We ran r2SCAN+rVV10 on C13H16O4 [P21] and found that its V/N is 8.6 Å³ per atom.
When PbLa2Br2 [R-3m] is calculated with r2SCAN+rVV10, the V/N is 35.9 Å³ per atom.